Simulation summary

Ni2AsSe2, sheet, double layer, interlayer rotation 180°, Se–Se eclipsed across the interface by vdW-DF -> E_vac − EF 5.31 eV